{"compound": "bare m-ZrO2(-111) surface", "system": "surface Zr atom (bonded to 6 O, and to Br of the adsorbate; 0.8 Å below the adsorbate-free surface's top heavy atom) beside reacted Br2 (split into Br (on Zr) and Br (on O and Zr)), adsorbed at an areal density of 0.75/nm²", "method": "HSE06 ΔSCF on r²SCAN+rVV10 geometries", "remark": "its lab check passed, but had no case like this; its calibration, in a metal, may not carry over; other products may be lower; less sure for a transition metal in a compound", "core-level Zr 3d5/2 binding energy (from the vacuum level of the adsorbate-free surface, calibrated to one measured line) [eV]": 186.65}